monoclinic Li4Ni3O16Te2Ti3 (Cm); r²SCAN+U; formation energy from the elements -2.13 eV/atom
Ba2CuO2Br2 (I4/mmm); r²SCAN+rVV10; formation energy from the elements -2.20 eV/atom
tetragonal B4Os4Th (P42/n); r²SCAN+rVV10; formation energy from the elements -0.47 eV/atom
cubic dizirconium carbide (Zr2C) (Pn-3m), non-spin-polarized; r²SCAN; formation energy from the elements 0.09 eV/atom
monoclinic MoNiP3W (C2/m); r²SCAN; formation energy from the elements -0.50 eV/atom
monoclinic C4H10N2S (P21/c); r²SCAN+rVV10; formation energy from the elements -0.15 eV/atom
rhombohedral Li7NbO6 (R3); HSE06; formation energy from the elements -2.22 eV/atom
tetragonal Pd2Ta5 (I4/mmm); r²SCAN; formation energy from the elements -0.08 eV/atom
SrEr2O4 (Pnma); r²SCAN; formation energy from the elements -3.70 eV/atom
Mn5Si2 (P41212); r²SCAN; formation energy from the elements -0.24 eV/atom
trigonal AuBi2Ni (P-3m1); r²SCAN+rVV10; formation energy from the elements -0.01 eV/atom
triclinic Au3N20O56Sb (P-1); HSE06+D3; formation energy from the elements -0.17 eV/atom
tetragonal Se3Y4Zn (I4/mmm); r²SCAN; formation energy from the elements -1.64 eV/atom
tetragonal AlNb5Sn2 (I4/mcm); r²SCAN; formation energy from the elements -0.29 eV/atom
triclinic Cu2LaO16TmW4 (P1); HSE06; formation energy from the elements -2.29 eV/atom
triclinic Ca16F7IN8 (P-1); HSE06; formation energy from the elements -1.90 eV/atom
monoclinic BiHf2 (C2/m); r²SCAN+rVV10; formation energy from the elements -0.24 eV/atom
cubic I6NaRb2Y (Fm-3m); r²SCAN+rVV10; formation energy from the elements -1.60 eV/atom
orthorhombic B3NbNi (Cmcm); PBEsol; formation energy from the elements -0.58 eV/atom
H-type lanthanum pyrosilicate (P-1); SCAN; formation energy from the elements -3.52 eV/atom
GdMg2Ru (Cmcm); r²SCAN; formation energy from the elements -0.13 eV/atom
orthorhombic La4Pd3Sn (Pmm2); r²SCAN+rVV10; formation energy from the elements -0.81 eV/atom
orthorhombic O4TiV2 (Cmmm); r²SCAN+U; formation energy from the elements -2.63 eV/atom
tetragonal Hf2Sb3Te (P4mm); r²SCAN+rVV10; formation energy from the elements -0.51 eV/atom